Calculated properties

r2SCAN+rVV10 and r2SCAN predicts that As3Ge2Si (C2/m, no. 12) has an average ħω_LO of 28 meV.